Within PBE, InAuSb2 in P3m1 is found to have an electronic density of states near the Fermi level (within about 0.2 eV) of 0.597 states/eV per atom and a Fermi-surface average of vF of 5.791 10⁵ m/s.
Within r2SCAN, Ti3VSi2Ge2 in Pmmm (+0.8% biaxial strain in the (001) plane) (remark: doubtful: the average over energy may be far from the value at the Fermi level itself, and can even change the other way) is found to have an electronic density of states near the Fermi level (within about 0.2 eV) of 0.585 states/eV per atom.